Calculated properties

* 4H-silicon carbide (P63mc, no. 186), gallium–titanium complex (Ga(Si)–Ti(Si)), 4H polytype, charge 0, spin 1/2, on the hexagonal site of Si and the quasi-cubic site of Si, about Cs symmetry, nucleus: Si with 4 C at 1.85 to 1.90 Å, 1.85 Å from the atom with the most spin, mean of 2 alike: DD-PBE0 on HSE06 geometries (remark: probably depends on the cell's size; the isotropic part lacks core polarization) isotropic ²⁹Si hyperfine coupling a 11.2 MHz, axial ²⁹Si hyperfine coupling b (A∥ = a + 2b) -0.24 MHz